[DFT-r2SCAN] hafnium chromium germanide HfCrGe (space group P-62m): net magnetization = 0.68 μB/atom
[DFT-r2SCAN] YAu2Ga (space group P63/mmc): Ga 4p electron count per atom (filled states) = 2.5, occupied Ga 4p band center relative to the Fermi level = -3.26 eV